Ca on Ga's site next to In on Ga's site in wurtzite GaN (P63mc) (charge 0, spin 1/2, about C1 symmetry) was studied in DD-PBE0 on HSE06 geometries, where its total calcium spin population equals 0.04 electrons, its total gallium spin population equals -0.02 electrons, its total indium spin population equals 0.00 electrons and its total nitrogen spin population equals 0.98 electrons. Within DD-PBE0 on HSE06 geometries, Cl replacing O adjacent to Ca replacing Ga (Cl_O–Ca_Ga) in monoclinic Ga₂O₃ (charge +2, spin 1, on the Ga site with 4 O at a mean 1.84 Å and the O site with 3 Ga at a mean 1.91 Å, about C1 symmetry) is found to have a total calcium spin population of 0.01 electrons, a total chlorine spin population of 0.01 electrons, a total gallium spin population of -0.04 electrons and a total oxygen spin population of 2.03 electrons.